Computed values

melt-quenched amorphous InGaZnO₄ (quench rate 3 K/ps), In atom (neighbours O at 2.11, 2.14, 2.16, 2.23, 2.24 and 2.42 Å; nearest metal In at 3.13 Å; 4.88 Å from the defect) at an O vacancy (charge +1; the missing O was bonded to 2 In and 1 Ga; nearest metals In at 2.0 Å, Ga at 2.0 Å, In at 2.1 Å, Ga at 3.3 Å and Zn at 3.5 Å)
functional: LAK on r²SCAN geometries
remark: a learned potential made the glass; it may ionize in a larger cell; this form is never the stable one in HSE06
net s spin on the atom (in its PAW sphere): 0.002 electrons
net p spin on the atom (in its PAW sphere): 0.000 electrons
net d spin on the atom (in its PAW sphere): 0.000 electrons

the reaction W(C6H6)2(g) + 4 SiH3Cl(g) → WSi2(s) + 2 SiCl2(g) + 6 C2H2(g) + 6 H2(g)
functional: rev-vdW-DF2
remark: this method missed its lab check, putting depositions too far uphill
electronic reaction energy: 13.05 eV
reaction free energy with each gas at 1 bar (200 °C): 5.87 eV
reaction free energy with each gas at 1 bar (300 °C): 4.55 eV
reaction free energy with each gas at 1 bar (400 °C): 3.20 eV

a-In–Ga–Zn–O with cation ratio In:Ga:Zn = 2:1:1, In atom (bonded to 6 O; 3.58 Å from the defect) at an O vacancy (charge +2; the missing O was bonded to 1 In and 2 Ga; nearest metals In at 2.1 Å, Ga at 2.6 Å, Ga at 2.7 Å, Zn at 3.2 Å and In at 3.3 Å)
functional: r2SCAN
remark: such values missed their lab check, which had only other elements; a learned potential made the glass
quadrupole coupling C_Q of ¹¹⁵In: 122 MHz
field-gradient asymmetry η: 0.52

[ScF₄(H₂O)₂]⁻(aq), oct., spin mult. 1
functional: ωB97M-V/SMD//B3LYP-D4 with no outer waters
lowest Wiberg bond order from Sc to F: 0.53
highest Wiberg bond order from Sc to F: 0.59
Wiberg bond order from Sc to water: 0.24

gaseous GeBrI2⁻, singlet, anion of: bromodiiodogermyl radical
functional: ωB97X-D3(BJ)
zero-point energy: 0.054 eV

gaseous GeMeF3, name: trifluoro(methyl)germane
functional: ωB97M-V without VV10//ωB97X-D3(BJ)
dipole moment: 3.77 D

gas-phase dissociative ionization e⁻ + Fe(chd)(CO)2 → Fe(CO)2⁺ + chd + 2 e⁻, chd: 1,3-cyclohexadiene
functional: ωB97M-V//ωB97X-D3(BJ)
remark: not checked against measurements; a ground state's spin is unsure
thermochemical threshold energy at 0 K: 8.02 eV

the reaction SiH3Cl* → SiH3* + Cl* on Si-terminated NiSi2(111) precovered with 3.3 (EtCp) per nm², 1.54 nm² cell
functional: r²SCAN+rVV10//rev-vdW-DF2
remark: the same calculation in rev-vdW-DF2 missed its lab check on clean surfaces' barriers; the layer has a lower arrangement that the search missed; the barrier may be too high, as the path starts above the reactants' lowest state; the surface itself rearranges; the search may have missed a lower arrangement of the layer; the clean surface's cell may differ in width
energy of the transition state less that on the clean surface, both relative to the gas: 0.92 eV

Σ3 CSL asymmetric tilt boundary in bcc W (GB planes (11 11 -4) and (1 1 16), rotation axis [1-10])
functional: PBEsol + Landauer transport
remark: the same calculation in r2SCAN missed its lab check
specific resistance: 1.50 fΩ m²
mean electron reflection probability (incident from the (11 11 -4) grain): 57.2 %
mean electron reflection probability (incident from the (1 1 16) grain): 59.7 %
Landauer conductance per area: 0.3882 ×10¹⁵ S/m²

RhH(PF₃)₂(ads) → RhH(PF₃)(ads) + PF₃(ads) on RhSi(011) with Si termination, MnP structure type, axes b < a < c
functional: RPBE//rev-vdW-DF2
remark: this method puts whole depositions too far uphill
reaction energy (each species adsorbed separately): 0.48 eV

additional Cl atom in a-Ta₄N₅, in one cell, at the highest saddle of the easiest endless path, with nearby atoms Ta 2.47, N 2.53, N 2.55, Ta 2.55, N 2.58, Ta 2.60, Ta 2.78, N 2.81, Ta 2.81, Ta 2.96 Å away, without zero-point energy
functional: r2SCAN
remark: not checked against measurements; an unconverged hop may be higher; for H in metallic glasses such barriers are mostly above the measured ones; a learned potential made the glass
activation energy of permeation (per atom, from Cl2 gas): 3.01 eV

AlN(0001), with NH2 on three in four of the top Al atoms and NH3 on the rest, carrying the product of Ru(tmm)(CO)3 → Ru(tmm)(CO)2* + CO, reaction Ru(tmm)(CO)2* + H2 → Ru(tmm)(CO)(H2)* + CO, surface cell area 1.00 nm², p = 10 Pa
functional: transition-state theory on ωB97M-V//r²SCAN+rVV10
remark: not checked against measurements; the adsorbed and transition states count from slightly different forms of the surface; the polar slab has an unscreened field; the precursor's own reaction is doubtful; the reference surface relaxed to a lower form; with estimated vibrations
log10 of the rate constant of the reaction from the adsorbed state in s⁻¹ (250 °C): -10.4